Computed values

According to r2SCAN+rVV10, Ba3Bi2 (space group Pnma) has an average volume per atom of 45 Å³/atom.
At the DFT (r2SCAN) level, Co2Fe5S8 (space group P-42m) shows an average volume per atom of 19 Å³/atom.